{"formula": "PaSr2CsS5", "sg": "Immm, #71", "xc": "r2SCAN+rVV10", "electron effective mass me* along the a direction [m₀]": 1.9, "electron effective mass along c [m₀]": 17, "effective mass of electrons along the crystallographic b axis [m₀]": 31}
{"formula": "CuMn5P4O16", "sg": "P21, #4", "xc": "r2SCAN+U", "electron effective mass me* along the a direction [m₀]": 1.2}
{"formula": "Hg2CaRb2Se4", "sg": "C2/m, #12", "xc": "r2SCAN+rVV10", "effective mass of electrons along the crystallographic b axis [m₀]": 0.18, "me* at 2° from the (100) plane normal [m₀]": 0.25, "electron effective mass me* at 2° from c [m₀]": 0.32}
{"formula": "Cs2ZrP2O8", "sg": "P-3m1, #164", "xc": "DFT-r2SCAN", "electron effective mass in the ab plane [m₀]": 0.92}
{"formula": "C13H17BCl2N2", "sg": "Cc, #9", "xc": "r2SCAN+rVV10", "electron effective mass me* at 6° from c [m₀]": 5.1, "effective mass of electrons along the crystallographic b axis [m₀]": 5.8, "me* at 6° from the (100) plane normal [m₀]": 15}
{"formula": "TcNiO5", "sg": "C2/c, #15", "xc": "r2SCAN+U", "electron effective mass me* at 4° from c [m₀]": 0.98, "me* at 4° from the (100) plane normal [m₀]": 20}
{"formula": "Pa2BaRb2S7", "sg": "I4/mmm, #139", "xc": "r2SCAN+rVV10", "electron effective mass in the ab plane [m₀]": 2.0}
{"formula": "KLiTiS3", "sg": "C2/c", "xc": "DFT-r2SCAN", "electron effective mass along an axis tilted 6 degrees from [101] [m₀]": 1.1, "electron effective mass along an axis tilted 4 degrees from [10−1] [m₀]": 1.2}
{"formula": "WO3", "sg": "Cmcm", "xc": "DFT-r2SCAN", "electron effective mass along c [m₀]": 0.25, "electron effective mass me* along the a direction [m₀]": 0.82, "effective mass of electrons along the crystallographic b axis [m₀]": 0.83, "observed": "WO3 (P21/c): electron mass = 0.9 m_e (298 K, approximate value)"}
{"formula": "K6Br5F", "sg": "C2/m, #12", "xc": "r2SCAN+rVV10", "electron effective mass me* at 2° from c [m₀]": 0.42, "effective electron mass m*e (⊥ to that direction) [m₀]": 0.41}
{"formula": "SrNaRbBr4", "sg": "P21/m, #11", "xc": "r2SCAN+rVV10", "electron mass 17° off the a-axis [m₀]": 0.41, "effective electron mass m*e (⊥ to that direction) [m₀]": 0.39}
{"formula": "(HCl)2(SeCl4)", "sg": "C2/c", "xc": "r2SCAN+rVV10", "electron effective mass me* at 3° from c [m₀]": 3.9, "me* at 3° from the (100) plane normal [m₀]": 7.1, "effective mass of electrons along the crystallographic b axis [m₀]": 14}
{"formula": "calcium cyanate", "sg": "R3c, #161", "xc": "DFT-r2SCAN", "electron effective mass in the ab plane [m₀]": 13, "electron effective mass along c [m₀]": 1.3}
{"formula": "ZrCu2Cs2Te4", "sg": "C222, #21", "xc": "r2SCAN+rVV10", "electron effective mass me* along the a direction [m₀]": 0.42, "electron effective mass along c [m₀]": 0.55, "effective mass of electrons along the crystallographic b axis [m₀]": 1.6}
{"formula": "PbRbBr2Cl", "sg": "I4/mcm, #140", "xc": "r2SCAN+rVV10", "electron effective mass in the ab plane [m₀]": 0.89, "electron effective mass along c [m₀]": 0.15}
{"formula": "rhombohedral lanthanum nickel manganese oxide", "xc": "r2SCAN+U", "electron effective mass in the ab plane [m₀]": 1.4, "electron effective mass along c [m₀]": 1.1}
{"formula": "BaNiS2O8", "sg": "C2/m, #12", "xc": "r2SCAN+U", "effective mass of electrons along the crystallographic b axis [m₀]": 32, "electron effective mass along [10−1] [m₀]": 49}
{"formula": "vanadium fluorophosphate", "sg": "P-1, #2", "xc": "r2SCAN+U", "electron mass 8° off the a-axis [m₀]": 1.5, "effective electron mass at 21° to the b* axis [m₀]": 5.1, "electron effective mass along an axis tilted 14 degrees from [01−1] [m₀]": 9.3}
{"formula": "CaAsO2Cl", "sg": "P21/m, #11", "xc": "DFT-r2SCAN", "effective mass of electrons along the crystallographic b axis [m₀]": 0.40, "electron effective mass along an axis tilted 3 degrees from [10−1] [m₀]": 1.4, "electron effective mass along an axis tilted 2 degrees from [101] [m₀]": 7.8}
{"formula": "LaAlV2O8", "sg": "P-3m1", "xc": "DFT-r2SCAN", "electron effective mass in the ab plane [m₀]": 5.3, "electron effective mass along c [m₀]": 11}
{"formula": "Cd2KAtO6", "sg": "R3, #146", "xc": "DFT-r2SCAN", "electron effective mass in the ab plane [m₀]": 0.38, "electron effective mass along c [m₀]": 0.40}
{"formula": "Ga8O18B4", "sg": "Cm, #8", "xc": "DFT-r2SCAN", "effective mass of electrons along the crystallographic b axis [m₀]": 0.40, "electron mass 7° off the a-axis [m₀]": 0.44, "electron m* at 7° relative to the a–b plane normal [m₀]": 0.47}
{"formula": "Ni2As2O7", "sg": "P1", "xc": "r2SCAN+U", "electron effective mass along an axis tilted 17 degrees from [1−10] [m₀]": 0.37, "electron m* at 18° relative to the a–b plane normal [m₀]": 0.40, "electron effective mass along an axis tilted 18 degrees from [110] [m₀]": 0.42}
{"formula": "Cd3Rb2Br8", "sg": "C2/m, #12", "xc": "r2SCAN+rVV10", "effective mass of electrons along the crystallographic b axis [m₀]": 0.35, "electron effective mass along c [m₀]": 0.40, "electron effective mass perpendicular to the bc plane [m₀]": 0.44}
{"formula": "K2PbC2O6", "sg": "R-3m, #166", "xc": "DFT-r2SCAN", "electron effective mass in the ab plane [m₀]": 0.54, "electron effective mass along c [m₀]": 1.1}
{"formula": "Gd4Li4Rb2S9", "sg": "C2/m, #12", "xc": "DFT-r2SCAN", "effective mass of electrons along the crystallographic b axis [m₀]": 0.41, "electron effective mass me* along the a direction [m₀]": 1.4}
{"formula": "Ga2MnBr8", "sg": "C2/m, #12", "xc": "r2SCAN+U+rVV10", "me* at 2° from the (100) plane normal [m₀]": 0.38, "effective mass of electrons along the crystallographic b axis [m₀]": 0.55, "electron effective mass me* at 2° from c [m₀]": 0.80}
{"formula": "Ga2Ca3As4", "sg": "Pnnm, #58", "xc": "DFT-r2SCAN", "electron effective mass along c [m₀]": 0.11, "electron effective mass me* along the a direction [m₀]": 0.17, "effective mass of electrons along the crystallographic b axis [m₀]": 0.27}
{"formula": "PdMgCsF5", "sg": "Imma, #74", "xc": "DFT-r2SCAN", "electron effective mass along c [m₀]": 1.8, "effective mass of electrons along the crystallographic b axis [m₀]": 3.1}
{"formula": "CsYbP2O7", "sg": "P21/c", "xc": "DFT-r2SCAN", "effective mass of electrons along the crystallographic b axis [m₀]": 30}
{"formula": "Ca3TeO4Br2", "sg": "Amm2, #38", "xc": "DFT-r2SCAN", "effective mass of electrons along the crystallographic b axis [m₀]": 0.64, "electron effective mass me* along the a direction [m₀]": 0.69, "electron effective mass along c [m₀]": 4.5}
{"formula": "TmDyLi2Se4", "sg": "P2/m, #10", "xc": "DFT-r2SCAN", "me* at 5° from the (100) plane normal [m₀]": 0.58, "effective electron mass m*e (⊥ to that direction) [m₀]": 0.43}